| formula | system | theory | remark | result |
|---|---|---|---|---|
| hydroxylated (-111) surface of monoclinic HfO2 with 2.3 terminal and 2.3 bridging OH groups per nm² | Br atom (in Br2HHfO; bonded to Hf) of the adsorbed product of the step O-HfBr3* + H2O → O-HfBr2(OH)* + HBr (earlier: HfBr4 binds at O-H and loses Br as HBr), θ = 0.76 nm⁻² | r²SCAN+rVV10 | the product may have lower forms | length of the Br–Hf bond 2.52 Å; height above the topmost non-hydrogen atom of the adsorbate-free surface 2.7 Å |
| aqueous silicon–hydrogen bond oxidation in the SiH(SiH3)(OH)–H cluster model of Si with H2O2 as the oxidizer | 3 additional explicit water molecules, 1 M etchant, stepwise oxidation | ωB97M-V/C-PCM//B3LYP-D4 | this method missed its lab check | activation free energy at 25 °C (largest rise from the reactants or any earlier minimum) 129.2 kJ mol⁻¹; log₁₀(k_TST/s⁻¹) per bond (25 °C, [etchant] = 1 M) -9.8 |